DFT results

Ta₂Al (#139) was studied in HSEsol, where its cell volume per atom equals 17 Å³ per atom. Within r2SCAN, Ti₃RhZn₂ (#99) is found to have a cell volume per atom of 15 Å³ per atom. Within r2SCAN-L, V₂Ir₃ (#71) (at 12 GPa) is found to have a cell volume per atom of 14 Å³ per atom. Tl₃TaSe₄ (#217) was studied in r2SCAN, where its cell volume per atom equals 32 Å³ per atom.